First-principles data

DFT (r2SCAN) predicts that a (100) slab of scandium oxide ScO (space group Fm3̄m) (remark: on (100), next to Sc) has a dissociation barrier of adsorbed NH₃ (r2SCAN) of 0.66 eV, a r²SCAN co-adsorption energy of adjacent NH₃ fragments of -2.69 eV and a r2SCAN transition-state energy for NH₃ dissociation of -0.557 eV.